Formula	Space group	Case	Theory	Result
NaRuBi2O6	R3	N substituting for O (3-fold site), 1 in 18	r2SCAN	DOS near EF (about ±0.4 eV) 0.403 states/eV per atom
Ca2GaAl2	C2/m	neutral Ca vacancy (15-fold site), 30-atom cell, from the pure elements	r2SCAN+SOC	defect formation enthalpy ΔHf 2.53 eV